When orthorhombic ZnO2H2 (space group P212121, orthorhombic) (temperature: 300, mass of: H, mass: 16.0) is calculated with Boltzmann equation in the hybrid HSE06, with H's mass set to 16, the relative coherence contribution to the lattice thermal conductivity at 300 K (BTE, HSE06, mass of one element modified) is 5.61 %, the relative contribution of four-phonon processes to the scattering of heat-carrying modes at 300 K, from the HSE06 Boltzmann transport equation with the atomic mass of one element modified is 18.9 %, the median mean free path for heat conduction at 300 K from the phonon Boltzmann equation with HSE06 and a modified mass for one element is 34.2 nm, the a-axis lattice thermal conductivity at 300 K (BTE, HSE06, atomic mass of one element modified) is 3.77 W/(m·K), the lattice thermal conductivity along the b axis at 300 K from the Boltzmann transport equation in HSE06 with the atomic mass of one element changed is 3.94 W/(m·K) and the κ_lat,c (300 K, BTE, HSE06, mass substitution on one element) is 4.54 W/(m·K).
We ran Boltzmann equation in the hybrid HSE06, with Ge's mass set to 28.1 on phenacite-type Ge3N4 (temperature: 300, mass of: Ge, mass: 28.1) and found that its relative coherence contribution to the lattice thermal conductivity at 300 K (BTE, HSE06, mass of one element modified) is 0.34 %, its relative contribution of four-phonon processes to the scattering of heat-carrying modes at 300 K, from the HSE06 Boltzmann transport equation with the atomic mass of one element modified is 5.5 %, its median mean free path for heat conduction at 300 K from the phonon Boltzmann equation with HSE06 and a modified mass for one element is 146.0 nm, its a-axis lattice thermal conductivity at 300 K (BTE, HSE06, atomic mass of one element modified) is 56.65 W/(m·K), its lattice thermal conductivity along the b axis at 300 K from the Boltzmann transport equation in HSE06 with the atomic mass of one element changed is 56.65 W/(m·K) and its κ_lat,c (300 K, BTE, HSE06, mass substitution on one element) is 146.28 W/(m·K).
When SmAgO2 (space group R-3m) (temperature: 300, mass of: Sm, mass: 65.4) is calculated with Boltzmann equation in the hybrid HSE06, with Sm's mass set to 65.4, the relative coherence contribution to the lattice thermal conductivity at 300 K (BTE, HSE06, mass of one element modified) is 0.76 %, the relative contribution of four-phonon processes to the scattering of heat-carrying modes at 300 K, from the HSE06 Boltzmann transport equation with the atomic mass of one element modified is 14.9 %, the median mean free path for heat conduction at 300 K from the phonon Boltzmann equation with HSE06 and a modified mass for one element is 63.2 nm, the a-axis lattice thermal conductivity at 300 K (BTE, HSE06, atomic mass of one element modified) is 14.85 W/(m·K), the lattice thermal conductivity along the b axis at 300 K from the Boltzmann transport equation in HSE06 with the atomic mass of one element changed is 14.85 W/(m·K) and the κ_lat,c (300 K, BTE, HSE06, mass substitution on one element) is 23.94 W/(m·K).
We ran Boltzmann equation in the hybrid HSE06, with K's mass set to 7 on rhombohedral Pt2KS3 (space group R-3m, rhombohedral) (temperature: 300, mass of: K, mass: 7.0) and found that its relative coherence contribution to the lattice thermal conductivity at 300 K (BTE, HSE06, mass of one element modified) is 1.67 %, its relative contribution of four-phonon processes to the scattering of heat-carrying modes at 300 K, from the HSE06 Boltzmann transport equation with the atomic mass of one element modified is 11.4 %, its median mean free path for heat conduction at 300 K from the phonon Boltzmann equation with HSE06 and a modified mass for one element is 118.8 nm, its a-axis lattice thermal conductivity at 300 K (BTE, HSE06, atomic mass of one element modified) is 11.67 W/(m·K), its lattice thermal conductivity along the b axis at 300 K from the Boltzmann transport equation in HSE06 with the atomic mass of one element changed is 11.67 W/(m·K) and its κ_lat,c (300 K, BTE, HSE06, mass substitution on one element) is 0.77 W/(m·K).
We ran Boltzmann equation in the hybrid HSE06, with Os's mass set to 55.8 on tetragonal Al3Os (space group P42/mnm, tetragonal) (temperature: 300, mass of: Os, mass: 55.8) and found that its relative coherence contribution to the lattice thermal conductivity at 300 K (BTE, HSE06, mass of one element modified) is 2.71 %, its relative contribution of four-phonon processes to the scattering of heat-carrying modes at 300 K, from the HSE06 Boltzmann transport equation with the atomic mass of one element modified is 3.8 %, its median mean free path for heat conduction at 300 K from the phonon Boltzmann equation with HSE06 and a modified mass for one element is 79.4 nm, its a-axis lattice thermal conductivity at 300 K (BTE, HSE06, atomic mass of one element modified) is 12.11 W/(m·K), its lattice thermal conductivity along the b axis at 300 K from the Boltzmann transport equation in HSE06 with the atomic mass of one element changed is 12.11 W/(m·K) and its κ_lat,c (300 K, BTE, HSE06, mass substitution on one element) is 9.98 W/(m·K).
We ran Boltzmann equation in the hybrid HSE06, with Ca's mass set to 7 on CaHfN2 (space group R-3m) (temperature: 300, mass of: Ca, mass: 7.0) and found that its relative coherence contribution to the lattice thermal conductivity at 300 K (BTE, HSE06, mass of one element modified) is 2.05 %, its relative contribution of four-phonon processes to the scattering of heat-carrying modes at 300 K, from the HSE06 Boltzmann transport equation with the atomic mass of one element modified is 8.5 %, its median mean free path for heat conduction at 300 K from the phonon Boltzmann equation with HSE06 and a modified mass for one element is 36.6 nm, its a-axis lattice thermal conductivity at 300 K (BTE, HSE06, atomic mass of one element modified) is 17.36 W/(m·K), its lattice thermal conductivity along the b axis at 300 K from the Boltzmann transport equation in HSE06 with the atomic mass of one element changed is 17.36 W/(m·K) and its κ_lat,c (300 K, BTE, HSE06, mass substitution on one element) is 11.30 W/(m·K).
When rhombohedral MgCN2 (space group R-3m, rhombohedral) (temperature: 300, grain: 20, mass of: Mg, mass: 112.4) is calculated with Boltzmann equation in the hybrid HSE06, with Mg's mass set to 112.4, the relative coherence contribution to the lattice thermal conductivity at 300 K (BTE, HSE06, mass of one element modified) is 1.91 %, the relative contribution of four-phonon processes to the scattering of heat-carrying modes at 300 K, from the HSE06 Boltzmann transport equation with the atomic mass of one element modified is 18.2 %, the median mean free path for heat conduction at 300 K from the phonon Boltzmann equation with HSE06 and a modified mass for one element is 48.1 nm, the a-axis lattice thermal conductivity at 300 K (BTE, HSE06, atomic mass of one element modified) is 8.00 W/(m·K), the lattice thermal conductivity along the b axis at 300 K from the Boltzmann transport equation in HSE06 with the atomic mass of one element changed is 8.00 W/(m·K) and the κ_lat,c (300 K, BTE, HSE06, mass substitution on one element) is 14.29 W/(m·K).
When weberite Sr2Sb2O7 (temperature: 300, mass of: Sr, mass: 40.1) is calculated with Boltzmann equation in the hybrid HSE06, with Sr's mass set to 40.1, the relative coherence contribution to the lattice thermal conductivity at 300 K (BTE, HSE06, mass of one element modified) is 10.71 %, the relative contribution of four-phonon processes to the scattering of heat-carrying modes at 300 K, from the HSE06 Boltzmann transport equation with the atomic mass of one element modified is 13.7 %, the median mean free path for heat conduction at 300 K from the phonon Boltzmann equation with HSE06 and a modified mass for one element is 42.2 nm, the a-axis lattice thermal conductivity at 300 K (BTE, HSE06, atomic mass of one element modified) is 5.38 W/(m·K), the lattice thermal conductivity along the b axis at 300 K from the Boltzmann transport equation in HSE06 with the atomic mass of one element changed is 5.95 W/(m·K) and the κ_lat,c (300 K, BTE, HSE06, mass substitution on one element) is 4.55 W/(m·K).
We ran Boltzmann equation in the hybrid HSE06, with Al's mass set to 37.4 on CuPt-ordered Ga0.5Al0.5As (temperature: 300, mass of: Al, mass: 37.4) and found that its relative coherence contribution to the lattice thermal conductivity at 300 K (BTE, HSE06, mass of one element modified) is 0.15 %, its relative contribution of four-phonon processes to the scattering of heat-carrying modes at 300 K, from the HSE06 Boltzmann transport equation with the atomic mass of one element modified is 9.1 %, its median mean free path for heat conduction at 300 K from the phonon Boltzmann equation with HSE06 and a modified mass for one element is 242.3 nm, its a-axis lattice thermal conductivity at 300 K (BTE, HSE06, atomic mass of one element modified) is 45.31 W/(m·K), its lattice thermal conductivity along the b axis at 300 K from the Boltzmann transport equation in HSE06 with the atomic mass of one element changed is 45.31 W/(m·K) and its κ_lat,c (300 K, BTE, HSE06, mass substitution on one element) is 38.81 W/(m·K).
We ran Boltzmann equation in the hybrid HSE06, with Cd's mass set to 200.6 on orthorhombic ordered Mg0.75Cd0.25O (space group Pmn21, orthorhombic) (temperature: 300, mass of: Cd, mass: 200.6) and found that its relative coherence contribution to the lattice thermal conductivity at 300 K (BTE, HSE06, mass of one element modified) is 1.42 %, its relative contribution of four-phonon processes to the scattering of heat-carrying modes at 300 K, from the HSE06 Boltzmann transport equation with the atomic mass of one element modified is 6.7 %, its median mean free path for heat conduction at 300 K from the phonon Boltzmann equation with HSE06 and a modified mass for one element is 279.8 nm, its a-axis lattice thermal conductivity at 300 K (BTE, HSE06, atomic mass of one element modified) is 20.05 W/(m·K), its lattice thermal conductivity along the b axis at 300 K from the Boltzmann transport equation in HSE06 with the atomic mass of one element changed is 18.58 W/(m·K) and its κ_lat,c (300 K, BTE, HSE06, mass substitution on one element) is 24.28 W/(m·K).
We ran Boltzmann equation in the hybrid HSE06, with In's mass set to 27 on In4SnO8 (space group C2/m) (temperature: 300, mass of: In, mass: 27.0) and found that its relative coherence contribution to the lattice thermal conductivity at 300 K (BTE, HSE06, mass of one element modified) is 4.02 %, its relative contribution of four-phonon processes to the scattering of heat-carrying modes at 300 K, from the HSE06 Boltzmann transport equation with the atomic mass of one element modified is 9.6 %, its median mean free path for heat conduction at 300 K from the phonon Boltzmann equation with HSE06 and a modified mass for one element is 29.9 nm, its a-axis lattice thermal conductivity at 300 K (BTE, HSE06, atomic mass of one element modified) is 6.44 W/(m·K), its lattice thermal conductivity along the b axis at 300 K from the Boltzmann transport equation in HSE06 with the atomic mass of one element changed is 19.68 W/(m·K) and its κ_lat,c (300 K, BTE, HSE06, mass substitution on one element) is 7.85 W/(m·K).
We ran Boltzmann equation in the hybrid HSE06, with Hf's mass set to 28.1 on HfSiO4 (space group I41/amd) (temperature: 300, grain: 20, mass of: Hf, mass: 28.1) and found that its relative coherence contribution to the lattice thermal conductivity at 300 K (BTE, HSE06, mass of one element modified) is 2.53 %, its relative contribution of four-phonon processes to the scattering of heat-carrying modes at 300 K, from the HSE06 Boltzmann transport equation with the atomic mass of one element modified is 4.0 %, its median mean free path for heat conduction at 300 K from the phonon Boltzmann equation with HSE06 and a modified mass for one element is 52.5 nm, its a-axis lattice thermal conductivity at 300 K (BTE, HSE06, atomic mass of one element modified) is 28.92 W/(m·K), its lattice thermal conductivity along the b axis at 300 K from the Boltzmann transport equation in HSE06 with the atomic mass of one element changed is 28.92 W/(m·K) and its κ_lat,c (300 K, BTE, HSE06, mass substitution on one element) is 37.13 W/(m·K).
When pyrochlore Sn2La2O7 (temperature: 300, grain: 20, mass of: La, mass: 24.3) is calculated with Boltzmann equation in the hybrid HSE06, with La's mass set to 24.3, the relative coherence contribution to the lattice thermal conductivity at 300 K (BTE, HSE06, mass of one element modified) is 8.75 %, the relative contribution of four-phonon processes to the scattering of heat-carrying modes at 300 K, from the HSE06 Boltzmann transport equation with the atomic mass of one element modified is 4.4 %, the median mean free path for heat conduction at 300 K from the phonon Boltzmann equation with HSE06 and a modified mass for one element is 56.4 nm, the a-axis lattice thermal conductivity at 300 K (BTE, HSE06, atomic mass of one element modified) is 7.59 W/(m·K), the lattice thermal conductivity along the b axis at 300 K from the Boltzmann transport equation in HSE06 with the atomic mass of one element changed is 7.59 W/(m·K) and the κ_lat,c (300 K, BTE, HSE06, mass substitution on one element) is 7.59 W/(m·K).
When Zn3InGaO6 (space group R3m) (temperature: 300, mass of: In, mass: 300.0) is calculated with Boltzmann equation in the hybrid HSE06, with In's mass set to 300, the relative coherence contribution to the lattice thermal conductivity at 300 K (BTE, HSE06, mass of one element modified) is 1.22 %, the relative contribution of four-phonon processes to the scattering of heat-carrying modes at 300 K, from the HSE06 Boltzmann transport equation with the atomic mass of one element modified is 6.1 %, the median mean free path for heat conduction at 300 K from the phonon Boltzmann equation with HSE06 and a modified mass for one element is 93.3 nm, the a-axis lattice thermal conductivity at 300 K (BTE, HSE06, atomic mass of one element modified) is 24.06 W/(m·K), the lattice thermal conductivity along the b axis at 300 K from the Boltzmann transport equation in HSE06 with the atomic mass of one element changed is 24.06 W/(m·K) and the κ_lat,c (300 K, BTE, HSE06, mass substitution on one element) is 9.16 W/(m·K).
When La4O4Se2S (space group Amm2) (temperature: 300, mass of: Se, mass: 32.1) is calculated with Boltzmann equation in the hybrid HSE06, with Se's mass set to 32.1, the relative coherence contribution to the lattice thermal conductivity at 300 K (BTE, HSE06, mass of one element modified) is 5.53 %, the relative contribution of four-phonon processes to the scattering of heat-carrying modes at 300 K, from the HSE06 Boltzmann transport equation with the atomic mass of one element modified is 6.5 %, the median mean free path for heat conduction at 300 K from the phonon Boltzmann equation with HSE06 and a modified mass for one element is 20.4 nm, the a-axis lattice thermal conductivity at 300 K (BTE, HSE06, atomic mass of one element modified) is 4.59 W/(m·K), the lattice thermal conductivity along the b axis at 300 K from the Boltzmann transport equation in HSE06 with the atomic mass of one element changed is 6.02 W/(m·K) and the κ_lat,c (300 K, BTE, HSE06, mass substitution on one element) is 2.40 W/(m·K).
We ran Boltzmann equation in the hybrid HSE06, with Al's mass set to 115.6 on monoclinic Al2Cu2SeS3 (space group C2, monoclinic) (temperature: 300, mass of: Al, mass: 115.6) and found that its relative coherence contribution to the lattice thermal conductivity at 300 K (BTE, HSE06, mass of one element modified) is 1.33 %, its relative contribution of four-phonon processes to the scattering of heat-carrying modes at 300 K, from the HSE06 Boltzmann transport equation with the atomic mass of one element modified is 14.8 %, its median mean free path for heat conduction at 300 K from the phonon Boltzmann equation with HSE06 and a modified mass for one element is 258.3 nm, its a-axis lattice thermal conductivity at 300 K (BTE, HSE06, atomic mass of one element modified) is 9.34 W/(m·K), its lattice thermal conductivity along the b axis at 300 K from the Boltzmann transport equation in HSE06 with the atomic mass of one element changed is 7.86 W/(m·K) and its κ_lat,c (300 K, BTE, HSE06, mass substitution on one element) is 8.29 W/(m·K).
When tetragonal Au2MgO4 (space group I41/amd, tetragonal) (temperature: 300, mass of: Au, mass: 63.5) is calculated with Boltzmann equation in the hybrid HSE06, with Au's mass set to 63.5, the relative coherence contribution to the lattice thermal conductivity at 300 K (BTE, HSE06, mass of one element modified) is 2.19 %, the relative contribution of four-phonon processes to the scattering of heat-carrying modes at 300 K, from the HSE06 Boltzmann transport equation with the atomic mass of one element modified is 9.8 %, the median mean free path for heat conduction at 300 K from the phonon Boltzmann equation with HSE06 and a modified mass for one element is 61.9 nm, the a-axis lattice thermal conductivity at 300 K (BTE, HSE06, atomic mass of one element modified) is 42.70 W/(m·K), the lattice thermal conductivity along the b axis at 300 K from the Boltzmann transport equation in HSE06 with the atomic mass of one element changed is 42.70 W/(m·K) and the κ_lat,c (300 K, BTE, HSE06, mass substitution on one element) is 5.81 W/(m·K).
When chalcopyrite MgSiAs2 (temperature: 300, mass of: Mg, mass: 112.4) is calculated with Boltzmann equation in the hybrid HSE06, with Mg's mass set to 112.4, the relative coherence contribution to the lattice thermal conductivity at 300 K (BTE, HSE06, mass of one element modified) is 0.99 %, the relative contribution of four-phonon processes to the scattering of heat-carrying modes at 300 K, from the HSE06 Boltzmann transport equation with the atomic mass of one element modified is 8.8 %, the median mean free path for heat conduction at 300 K from the phonon Boltzmann equation with HSE06 and a modified mass for one element is 251.9 nm, the a-axis lattice thermal conductivity at 300 K (BTE, HSE06, atomic mass of one element modified) is 10.50 W/(m·K), the lattice thermal conductivity along the b axis at 300 K from the Boltzmann transport equation in HSE06 with the atomic mass of one element changed is 10.50 W/(m·K) and the κ_lat,c (300 K, BTE, HSE06, mass substitution on one element) is 9.35 W/(m·K).
When monoclinic Sc2CaTe4 (space group P2/m, monoclinic) (temperature: 300, mass of: Sc, mass: 128.0) is calculated with Boltzmann equation in the hybrid HSE06, with Sc's mass set to 128, the relative coherence contribution to the lattice thermal conductivity at 300 K (BTE, HSE06, mass of one element modified) is 4.01 %, the relative contribution of four-phonon processes to the scattering of heat-carrying modes at 300 K, from the HSE06 Boltzmann transport equation with the atomic mass of one element modified is 7.9 %, the median mean free path for heat conduction at 300 K from the phonon Boltzmann equation with HSE06 and a modified mass for one element is 19.0 nm, the a-axis lattice thermal conductivity at 300 K (BTE, HSE06, atomic mass of one element modified) is 2.99 W/(m·K), the lattice thermal conductivity along the b axis at 300 K from the Boltzmann transport equation in HSE06 with the atomic mass of one element changed is 3.52 W/(m·K) and the κ_lat,c (300 K, BTE, HSE06, mass substitution on one element) is 1.92 W/(m·K).
We ran Boltzmann equation in the hybrid HSE06, with Cd's mass set to 40.1 on Cd2Ta2O7 (space group Fd-3m) (temperature: 300, mass of: Cd, mass: 40.1) and found that its relative coherence contribution to the lattice thermal conductivity at 300 K (BTE, HSE06, mass of one element modified) is 41.46 %, its relative contribution of four-phonon processes to the scattering of heat-carrying modes at 300 K, from the HSE06 Boltzmann transport equation with the atomic mass of one element modified is 29.8 %, its median mean free path for heat conduction at 300 K from the phonon Boltzmann equation with HSE06 and a modified mass for one element is 2.5 nm, its a-axis lattice thermal conductivity at 300 K (BTE, HSE06, atomic mass of one element modified) is 2.16 W/(m·K), its lattice thermal conductivity along the b axis at 300 K from the Boltzmann transport equation in HSE06 with the atomic mass of one element changed is 2.16 W/(m·K) and its κ_lat,c (300 K, BTE, HSE06, mass substitution on one element) is 2.16 W/(m·K).
We ran Boltzmann equation in the hybrid HSE06, with Ag's mass set to 63.5 on Ag2MgO4 (space group I41/amd) (temperature: 300, mass of: Ag, mass: 63.5) and found that its relative coherence contribution to the lattice thermal conductivity at 300 K (BTE, HSE06, mass of one element modified) is 2.81 %, its relative contribution of four-phonon processes to the scattering of heat-carrying modes at 300 K, from the HSE06 Boltzmann transport equation with the atomic mass of one element modified is 7.9 %, its median mean free path for heat conduction at 300 K from the phonon Boltzmann equation with HSE06 and a modified mass for one element is 55.5 nm, its a-axis lattice thermal conductivity at 300 K (BTE, HSE06, atomic mass of one element modified) is 34.88 W/(m·K), its lattice thermal conductivity along the b axis at 300 K from the Boltzmann transport equation in HSE06 with the atomic mass of one element changed is 34.88 W/(m·K) and its κ_lat,c (300 K, BTE, HSE06, mass substitution on one element) is 5.08 W/(m·K).
We ran Boltzmann equation in the hybrid HSE06, with Al's mass set to 63.5 on chalcopyrite AlCuS2 (space group I-42d, tetragonal) (temperature: 300, mass of: Al, mass: 63.5) and found that its relative coherence contribution to the lattice thermal conductivity at 300 K (BTE, HSE06, mass of one element modified) is 1.80 %, its relative contribution of four-phonon processes to the scattering of heat-carrying modes at 300 K, from the HSE06 Boltzmann transport equation with the atomic mass of one element modified is 13.8 %, its median mean free path for heat conduction at 300 K from the phonon Boltzmann equation with HSE06 and a modified mass for one element is 202.8 nm, its a-axis lattice thermal conductivity at 300 K (BTE, HSE06, atomic mass of one element modified) is 7.78 W/(m·K), its lattice thermal conductivity along the b axis at 300 K from the Boltzmann transport equation in HSE06 with the atomic mass of one element changed is 7.78 W/(m·K) and its κ_lat,c (300 K, BTE, HSE06, mass substitution on one element) is 8.06 W/(m·K).
When tetragonal CdBeGe2P4 (space group I-4, tetragonal) (temperature: 300, mass of: Be, mass: 112.4) is calculated with Boltzmann equation in the hybrid HSE06, with Be's mass set to 112.4, the relative coherence contribution to the lattice thermal conductivity at 300 K (BTE, HSE06, mass of one element modified) is 0.28 %, the relative contribution of four-phonon processes to the scattering of heat-carrying modes at 300 K, from the HSE06 Boltzmann transport equation with the atomic mass of one element modified is 7.3 %, the median mean free path for heat conduction at 300 K from the phonon Boltzmann equation with HSE06 and a modified mass for one element is 268.5 nm, the a-axis lattice thermal conductivity at 300 K (BTE, HSE06, atomic mass of one element modified) is 21.37 W/(m·K), the lattice thermal conductivity along the b axis at 300 K from the Boltzmann transport equation in HSE06 with the atomic mass of one element changed is 21.37 W/(m·K) and the κ_lat,c (300 K, BTE, HSE06, mass substitution on one element) is 19.90 W/(m·K).
When trigonal ZnMg2As2 (space group P3m1, trigonal) (temperature: 300, mass of: Zn, mass: 24.3) is calculated with Boltzmann equation in the hybrid HSE06, with Zn's mass set to 24.3, the relative coherence contribution to the lattice thermal conductivity at 300 K (BTE, HSE06, mass of one element modified) is 11.69 %, the relative contribution of four-phonon processes to the scattering of heat-carrying modes at 300 K, from the HSE06 Boltzmann transport equation with the atomic mass of one element modified is 11.6 %, the median mean free path for heat conduction at 300 K from the phonon Boltzmann equation with HSE06 and a modified mass for one element is 8.1 nm, the a-axis lattice thermal conductivity at 300 K (BTE, HSE06, atomic mass of one element modified) is 2.11 W/(m·K), the lattice thermal conductivity along the b axis at 300 K from the Boltzmann transport equation in HSE06 with the atomic mass of one element changed is 2.11 W/(m·K) and the κ_lat,c (300 K, BTE, HSE06, mass substitution on one element) is 1.49 W/(m·K).